Formula; Symmetry; Theory; Theoretical widest gap near the Fermi level [eV]; Theoretical gap between filled and empty levels [eV]
NaSrBO3; P2_1/c; DD-r2SCANH; 7.712; 7.712